{"formula": "TaNbRu", "sg": "Fmm2", "xc": "vdW-DF3-opt2", "mixing energy relative to Ta2Ru and Nb2Ru in the I4/mmm structure [meV per atom]": -2.399}